Simulation summary

r2SCAN+rVV10 run on Cu2O(100) with 5.6 bridging OH per nm² (a model of copper's native oxide), carrying the product of O-H* + Ru(EtCp)(dmpd) → O-Ru(EtCp)* + Hdmpd, H2 adsorbed, 1.43 nm² supercell (remark: not checked against measurements; the precursor's own reaction is doubtful) finished: molecular adsorption energy (negative if bound) = -0.09 eV
ωB97M-V//r2SCAN+rVV10 run on hydroxylated monoclinic ZrO₂(1̄11) facet bearing 4.5 bridging OH groups per square nanometer, reaction Ru(acac)2(CO)2 → RuC12H14O6* (in which its C bonds to the surface's O; Ru(acac)2(CO)2 = bis(acetylacetonato)dicarbonylruthenium), 1.33 nm² supercell (remark: r2SCAN+rVV10 missed its lab check on barriers; crowded by its periodic images; includes a rearrangement of the surface; the adsorbed molecule has a nearly broken bond; the saddle may be that of another motion) finished: barrier height measured from the adsorbed state = 2.76 eV
rev-vdW-DF2//r2SCAN+rVV10 run on amorphous MoO3 with 4.1 OH per nm² (a model of molybdenum's native oxide), carrying the product of Ru(dmbd)(CO)3 → Ru(dmbd)(CO)2* + CO, reaction Ru(dmbd)(CO)2* + H2 → RuH(dmbd)(CO)2* + H* (with that H on an atom that held the fragment), 1.46 nm² supercell (remark: not checked against measurements; a structure isn't fully relaxed; its electronic state is in doubt; one patch of a glass that a learned potential made; the precursor's own reaction is doubtful; the reference surface relaxed to a lower form) finished: adsorbed-product state energy with respect to the isolated reactants = -0.63 eV
transition-state theory on r2SCAN+rVV10 run on clean TiN(100), reaction [C6H9]* + RuO4 → [C6H9]O2RuO2* at a full inhibitor layer of 1-hexyne (bound by BuCCH → C6H9* + ½ H2; 5.6 per nm²), less one molecule per cell,, supercell area 1.78 nm², p_gas = 10 Pa (remark: not checked against measurements; an unconfirmed saddle; its electronic state is in doubt; other bonds change too; with estimated vibrations) finished: log kb (base 10, backward reaction, s⁻¹) at 250 °C = 10.4, lg of the reactive collision probability at the surface at 250 °C = 0.0
transition-state theory on optB88-vdW//r2SCAN+rVV10 run on OH-terminated amorphous HfO₂ (6.7 OH nm⁻²), GaCl3 adsorbed on a full inhibitor layer of aniline (bound by aniline + OH* → C6H6N* + H2O; 4.2 per nm²), supercell area 1.19 nm², p_gas = 10 Pa (remark: not checked against measurements; one patch of a glass that a learned potential made; with estimated vibrations) finished: log10(equilibrium coverage) of the molecularly adsorbed species at 250 °C, as a fraction of sites and with reactions neglected = -4.1
r2SCAN+rVV10 run on bare Cu(111) surface, reaction [C6H6N]* + SiH(NMe2)3 → NMe2* + [C6H6N]SiH(NMe2)2 (SiH(NMe2)3 = tris(dimethylamino)silane) at a full inhibitor layer of aniline (bound by aniline → C6H6N* + ½ H2; 5.4 per nm²), 1.48 nm² supercell (remark: not checked against measurements; a surface atom is drawn up, over an unknown barrier) finished: adsorbed-product state energy with respect to the isolated reactants = 1.42 eV, overall reaction energy, separated reactants to separated products = 2.16 eV
HSE06-D3(BJ)//r2SCAN+rVV10 run on amorphous WO3 with 4.1 OH per nm² (a model of tungsten's native oxide), carrying the product of O-H* + Ru(acac)2(CO)2 → O-Ru(acac)(CO)2* + Hacac, reaction Ru(acac)(CO)2* + H2 → RuH(CO)2* + Hacac, 1.46 nm² supercell (remark: not checked against measurements; one patch of a glass that a learned potential made; the precursor's own reaction is doubtful) finished: adsorbed-product state energy with respect to the isolated reactants = -0.21 eV, overall reaction energy, separated reactants to separated products = 0.51 eV, reaction energy for desorption of the gaseous product = 0.73 eV
r2SCAN+rVV10 run on amorphous SiO2 with 4.1 OH per nm², reaction O-H* + Cu(dmap)2 → O-Cu(dmap)* + Hdmap (Cu(dmap)2 = bis(1-dimethylamino-2-propoxo)copper) at a full inhibitor layer of (dimethylamino)trimethylsilane (bound by SiMe3(NMe2) + H* → SiC3H9* + C2H7N; 2.8 per nm²), less one molecule per cell,, 1.45 nm² cell (remark: not checked against measurements; one patch of a glass that a learned potential made; the slab has a lower form) finished: overall reaction energy, separated reactants to separated products = 0.39 eV
r2SCAN+rVV10 run on bare W(110), reaction Mo(cht)(CO)3 → Mo(cht)(CO)2* + CO* (Mo(cht)(CO)3 = tricarbonyl(cycloheptatriene)molybdenum) at a full inhibitor layer of butylphosphonic acid (bound by BuPO3H2 → PC4H10O3* + ½ H2; 5.4 per nm²), less one molecule per cell,, 1.48 nm² cell (remark: not checked against measurements; a spectator ligand has slipped on or left its metal; the reference layer relaxed to a lower form) finished: adsorbed-product state energy with respect to the isolated reactants = -0.33 eV
transition-state theory on ωB97M-V//r2SCAN+rVV10 run on amorphous Si3N4 with 4.3 NH2 and 4.3 NH per nm², carrying the product of N-H* + MoO2(acac)2 → N-MoO2(acac)* + Hacac, reaction MoO2(acac)* + H2 → MoHO2* + Hacac, 2.33 nm² cell, gas at 10 Pa (remark: not checked against measurements; its edge-sharing tetrahedra may be unusually reactive; one patch of a glass that a learned potential made; the precursor's own reaction is doubtful; the reference surface relaxed to a lower form; the slab has a lower form) finished: Arrhenius Ea of the reaction from the adsorbed state at 250 °C = 1.56 eV, common logarithm of the forward reaction rate coefficient (per second, from the adsorbed state) at 250 °C = -4.9, log kb (base 10, backward reaction, s⁻¹) at 250 °C = 7.6, lg of the reactive collision probability at the surface at 250 °C = -17.4
transition-state theory on HSE06-D3(BJ)//r2SCAN+rVV10 run on wurtzite-structure (B4) CoO(0001) with 5.7 bridging OH per nm², standing in for the native oxide of cobalt, reaction HfCl4 → HfCl3* + Cl* at a full inhibitor layer of 3-hexyne (bound by hexyne + H* → C6H11*; 2.8 per nm²), less one molecule per cell,, supercell area 1.40 nm², p_gas = 10 Pa (remark: not checked against measurements; with estimated vibrations) finished: common logarithm of the forward reaction rate coefficient (per second, from the adsorbed state) at 250 °C = 8.5
optB88-vdW//r2SCAN+rVV10 run on Si(100)-(2×1), with one H on each dimer atom, carrying the product of Ru(PhEt)(Et-chd) → Ru(PhEt)* + Et-chd, H2 adsorbed, 1.18 nm² cell (remark: not checked against measurements; the precursor's own reaction is doubtful) finished: molecular adsorption energy (negative if bound) = -0.11 eV
optB88-vdW//r2SCAN+rVV10 run on hydroxylated hexagonal La2O3(0001), with 10.0 OH per nm², reaction Ru(tmm)(CO)3 → RuC7H6O3* (in which the surface's O-H bond parts; Ru(tmm)(CO)3 = tricarbonyl(trimethylenemethane)ruthenium) at a full inhibitor layer of aniline (bound by aniline + OH* → C6H6N* + H2O; 3.3 per nm²), 1.20 nm² cell (remark: not checked against measurements; the inhibitors move aside, over an unknown barrier; the slab has a lower form; the surface has many forms, and lower ones may exist) finished: ETS relative to the separated reactants = 0.95 eV, barrier height measured from the adsorbed state = 1.87 eV, increase in TS energy caused by the inhibitor, relative to the uninhibited surface, each at its best site = 1.17 eV
transition-state theory on optB88-vdW//r2SCAN+rVV10 run on bare Ru(0001), bis(cyclopentadienyl)dimethylhafnium adsorbed on a full inhibitor layer of aniline (bound by aniline → C6H6N* + ½ H2; 1.9 per nm²), less one molecule per cell,, 1.57 nm² cell, gas at 10 Pa (remark: not checked against measurements; with estimated vibrations) finished: log10(equilibrium coverage) of the molecularly adsorbed species at 250 °C, as a fraction of sites and with reactions neglected = -2.2
transition-state theory on rev-vdW-DF2//r2SCAN+rVV10 run on bare Mo(110) surface, reaction [C6H12BO2]* + MoO2Cl2 → Cl* + [C6H12BO2]MoO2Cl* at a full inhibitor layer of pinacolborane (bound by HBpin → BC6H12O2* + ½ H2; 2.6 per nm²), supercell area 1.54 nm², p_gas = 10 Pa (remark: not checked against measurements; from a constrained structure, not a true saddle; its electronic state is in doubt; the adsorbed precursor is ionized, so this holds only at about one per cell; the top may be a constrained point on the way into the layer; with estimated vibrations) finished: Arrhenius Ea of the reaction from the adsorbed state at 400 °C = 1.44 eV, common logarithm of the forward reaction rate coefficient (per second, from the adsorbed state) at 400 °C = 1.4
transition-state theory on HSE06-D3(BJ)//r2SCAN+rVV10 run on Si₀.₅Ge₀.₅(100)-(2×1):H (1 H per dimer atom), reaction Si-H* + SiCl4 → Si-Cl* + SiHCl3, supercell area 1.22 nm², p_gas = 10 Pa (remark: r2SCAN+rVV10 missed its lab check on sticking probabilities; one random arrangement of the alloy; with estimated vibrations) finished: common logarithm of the forward reaction rate coefficient (per second, from the adsorbed state) at 250 °C = -2.5
transition-state theory on optB88-vdW//r2SCAN+rVV10 run on amorphous Al2O3 with 7.2 OH per nm², carrying the product of O-H* + MoCp2H2 → O-MoH2(C5H5)* + CpH, reaction MoH2(C5H5)* + H2 → MoH3(C5H5)* + H* (with that H on an atom that held the fragment), 1.11 nm² cell, gas at 10 Pa (remark: not checked against measurements; one patch of a glass that a learned potential made; the product can fall back, so it assumes a further step that takes 1 s; the slab has a lower form) finished: log10 of net reaction events per site per second at 150 °C, disregarding competing reactions = -19.4, log10 of net reaction events per site per second at 250 °C, disregarding competing reactions = -17.7, log10 of net reaction events per site per second at 350 °C, disregarding competing reactions = -16.6, log10 of net reaction events per site per second at 450 °C, disregarding competing reactions = -15.8
r2SCAN+rVV10 run on bare Pt(111) surface, reaction [C2H3O2]* + MoO2Cl2 → Cl* + [C2H3O2]MoO2Cl* at a full inhibitor layer of acetic acid (bound by AcOH → C2H3O2* + ½ H2; 7.2 per nm²), 1.67 nm² supercell finished: partial charge of the reacting Pt atom at the transition state from Bader analysis = 0.03 e, partial charge of the reacting O atom at the transition state from Bader analysis = -1.17 e, partial charge of the reacting Mo atom at the transition state from Bader analysis = 2.50 e, partial charge of the reacting Cl atom at the transition state from Bader analysis = -0.49 e
transition-state theory on optB88-vdW//r2SCAN+rVV10 run on Co(0001), with a full layer of H in fcc hollows, reaction Mo(CO)6 → Mo(CO)5* + CO*, 0.84 nm² cell, gas at 10 Pa (remark: r2SCAN+rVV10 missed its lab check on sticking probabilities; another reaction may be faster; the product can fall back, so it assumes a further step that takes 1 s) finished: log10 of net reaction events per site per second at 150 °C, disregarding competing reactions = -14.2, log10 of net reaction events per site per second at 250 °C, disregarding competing reactions = -14.1, log10 of net reaction events per site per second at 350 °C, disregarding competing reactions = -14.0, log10 of net reaction events per site per second at 450 °C, disregarding competing reactions = -14.0
transition-state theory on r2SCAN+rVV10 run on bare NiAl(110), reaction MoCl5 → MoCl4* + Cl* at a full inhibitor layer of butanethiol (bound by BuSH → C4H9S* + ½ H2; 6.5 per nm²), less one molecule per cell,, 0.92 nm² cell, gas at 10 Pa (remark: not checked against measurements; each molecule is taken to wait as the bound ion; from a constrained structure, not a true saddle; the adsorbed precursor is ionized, so this holds only at about one per cell; the inhibitors move aside, over an unknown barrier; the reference layer relaxed to a lower form; the top may be a constrained point on the way into the layer; with estimated vibrations) finished: log₁₀ of the Arrhenius prefactor for the surface reaction starting from the adsorbed state, in s⁻¹, at 400 °C = 12.2, common logarithm of the forward reaction rate coefficient (per second, from the adsorbed state) at 400 °C = -1.8
transition-state theory on r2SCAN+rVV10 run on uncovered cubic TaN(100) in a distorted form, tetrakis(dimethylamido)hafnium adsorbed on a full inhibitor layer of bis(dimethylamino)dimethylsilane (bound by SiMe2(NMe2)2 → SiC4H12N* + C2H6N*; 1.3 per nm²), supercell area 1.54 nm², p_gas = 10 Pa (remark: not checked against measurements; its electronic state is in doubt; the ideal slab's distortion is peculiar to this cell; with estimated vibrations) finished: log10(equilibrium coverage) of the molecularly adsorbed species at 250 °C, as a fraction of sites and with reactions neglected = -7.7
r2SCAN+rVV10 run on bare C54-TiSi2(001), reaction C4H12NSi* → CH3* + C3H9NSi* at a full inhibitor layer of bis(dimethylamino)dimethylsilane (bound by SiMe2(NMe2)2 → SiC4H12N* + C2H6N*; 1.3 per nm²), 1.57 nm² cell (remark: this method missed its lab check on layers' densities and losses; the products may lie far above their lowest places; the slab has a lower form) finished: ΔE_rxn to the adsorbed products = 0.44 eV